Within PBEsol, Nb2Al3 (Cmcm) is found to have a heat of formation of -0.23 eV per atom.
Within PBEsol, Ag2TcF6 (P-3m1) is found to have a heat of formation of -1.42 eV per atom.
Within HSE06, HgCd5S5Te (P3m1, no. 156) is found to have a heat of formation of -0.60 eV per atom.
Sn2AuPdAg2 (P4/nmm, no. 129) was studied in r2SCAN, where its heat of formation equals -0.14 eV per atom.